DFT results

* BiGaCd<sub>2</sub>O<sub>6</sub> [R3], at the lattice parameters of Cd<sub>2</sub>AlBiO<sub>6</sub>: SCAN calculated band gap 0.8 eV
* CsKPdI2Cl2 [P2/m]: DFT-r2SCAN calculated band gap 1.1 eV
* Mg2Cd4S3Se3 [P3m1]: DFT (LDA) volume 25 Å³/atom
* CuMoFr<sub>2</sub>I<sub>6</sub> [Fm-3m], at 0.5 GPa: DFT-r2SCAN (remark: not the ground state) net moment 0.3 μB/atom
* Ir<sub>3</sub>HfSc<sub>2</sub> [P2/m]: PET-OMAD-S (machine-learned potential) volume 17 Å³/atom
* PbSe<sub>2</sub> [I4/mcm], (001) in-plane biaxial strain of -0.75%: revTPSS calculated band gap 0.0 eV
* TaW2MoSi8 [Cmmm]: PET-OMat-S (machine-learned potential) shear modulus (Hill average) 152.5 GPa, Young's modulus (Hill average) 365.3 GPa, Poisson's ratio (Hill average) 0.198, longitudinal speed of sound in a polycrystal 6.843 km/s, transverse speed of sound in a polycrystal 4.199 km/s, elastic Debye temperature 573.8 K
* AlAu<sub>2</sub> [Fm-3m]: DFT-r2SCAN lattice constant a 6.041 Å, density 12.68 g/cm³, mean distance to the nearest neighbour 2.616 Å